First-principles data

## ordered Mg0.5Cd0.5Sn0.5Ge0.5O3 [R3, No. 146], under biaxial strain of +3% in the (0001) plane
GGA-PBEsol results
conduction-band effective mass: 0.21 mₑ

## C, sheet, +4.8% uniaxial strain in its plane, at right angles to a shortest lattice vector, other dimensions held
LCBOP (force field) results
lowest optical-branch frequency at the BZ center (negative for an imaginary mode): 831.5 cm⁻¹

## MoSi2-type Hf2Cu [I4/mmm], -0.8% biaxial strain in the (001) plane
LDA+SOC results
density of states within about 0.2 eV of the Fermi energy: 0.514 states/eV per atom
⟨v_F⟩: 3.943 10⁵ m/s

## A15 Ta3Au [Pm-3n], +1.5% biaxial strain in the (001) plane
rSCAN results
calculated band gap: 0.00 eV
measured: unstrained Ta3Au (A15, Pm-3n): band gap = 0 eV (a metal, no gap)

## HfZrSn4S12, sheet, +1% uniaxial strain along a shortest lattice vector
PBE0@PBE results
calculated minimum direct band gap: 2.689 eV

## Sc2Se2Te, sheet, +2.4% biaxial strain in its plane
HSEsol results
electron affinity (EA): 4.42 eV

## Ni3PtGeSi3 [Pm, No. 6], (001) in-plane biaxial strain of +2%, no out-of-plane cell relaxation
MACE-MPA-0 (machine-learned potential) results
E_strained − E_unstrained: 11.21 meV/atom
⟨σ_∥⟩ (tension positive): 6.370 GPa

## SnZnPSb [Pmm2, No. 25]
PET-OMat-S (machine-learned potential) results
E_form: -0.08 eV atom⁻¹